| crystal | space group | method | formation energy [eV per atom] |
|---|---|---|---|
| Ti2W3 | R-3m, No. 166 | MACE-MPA-0 (machine-learned potential) | -0.06 |